Compound; Space group; Case; Method; Remark; Result; experiment
Ga3Al2N5; I-4m2; -; DFT (r2SCAN); -; "lowest ω_opt(Γ) (< 0 if imaginary) 138.9 1/cm; isotropic average of the lattice thermal conductivity tensor at 300 K 106.0 W/(m·K); κL (⊥ c, 300 K) 127.1 W/(m·K); isotopically pure lattice thermal conductivity κ_pure at 300 K, averaged over x, y and z 116.6 W/(m·K)"; Al0.4Ga0.6N (alloy, P63mc): thermal conductivity = 25 W/(m K) (300 K, 0.7 um thick HVPE film on sapphire, 3-omega)
Ni2CuZn; C2/m; -; hybrid DFT (HSE06); doubtful; lowest ω_opt(Γ) (< 0 if imaginary) -153.2 1/cm; -
Ca3SiO; Imma; -1% (001) biaxial strain; DFT-PBEsol; -; lowest ω_opt(Γ) (< 0 if imaginary) 19.26 1/cm; -
Mg5Se2Te3; I-4m2; -; hybrid DFT (HSE06); -; lowest ω_opt(Γ) (< 0 if imaginary) 42.05 1/cm; -
CdPbF6; R-3; +3% (0001) biaxial strain; PET-MAD-S 1.6 (machine-learned potential); -; lowest ω_opt(Γ) (< 0 if imaginary) 90.70 1/cm; -
ScWV4; F-43m; -; PET-OMAD-S (machine-learned potential); -; lowest ω_opt(Γ) (< 0 if imaginary) 142.5 1/cm; -
PdSe2Br2Cl4; P-1; at 6 GPa; PET-OMAD-S+D3(BJ) (machine-learned potential); doubtful: the cells may differ in a second way, such as a distortion that only some of them made, so their differences needn't come from the stated change; lowest ω_opt(Γ) (< 0 if imaginary) 55.49 1/cm; -
Cd3Hg2S5; R3m; uniaxially strained by -3% along [0001]; DFT (r2SCAN); -; lowest ω_opt(Γ) (< 0 if imaginary) 18.70 1/cm; -
Cu3AsTe4; I-42m; +2% uniaxial strain along [100]; DFT (r2SCAN); "metallic, and in good metals electrons carry most of the heat; the lattice part leaves out scattering by electrons, so may be too high"; "lowest ω_opt(Γ) (< 0 if imaginary) 56.55 1/cm; isotropic average of the lattice thermal conductivity tensor at 300 K 5.823 W/(m·K); κL (⊥ c, 300 K) 6.193 W/(m·K); κL along the c axis at 300 K 5.083 W/(m·K); isotopically pure lattice thermal conductivity κ_pure at 300 K, averaged over x, y and z 5.913 W/(m·K)"; unstrained Cu3AsTe4 (phase not stated): thermal conductivity = 5.9 W/(m K) (300 K)
LaZrPO6; P312; -; DFT-PBEsol; -; "lowest ω_opt(Γ) (< 0 if imaginary) 65.14 1/cm; orientationally averaged electronic relative permittivity εr,∞ 4.229; n∞ (orientational average) 2.057; extraordinary minus ordinary refractive index -0.123"; -
MoAlB4; P6/mmm; uniaxially strained by -1.6% along [1-100]; DFT-PBEsol; -; lowest ω_opt(Γ) (< 0 if imaginary) 136.8 1/cm; -
C15 TiCr2; -; shear strain of +1.12% between the [001] and [110] directions; HSE12; -; lowest ω_opt(Γ) (< 0 if imaginary) 246.8 1/cm; -
La2Pd2PBiO2; P4mm; -; DFT-PBEsol; -; lowest ω_opt(Γ) (< 0 if imaginary) 45.67 1/cm; -
TiTaWAl; F-43m; -; DFT (LDA); -; lowest ω_opt(Γ) (< 0 if imaginary) 147.9 1/cm; -
SrCaC4N4S4; C2; -; PET-OMAD-S (machine-learned potential); -; lowest ω_opt(Γ) (< 0 if imaginary) 50.54 1/cm; -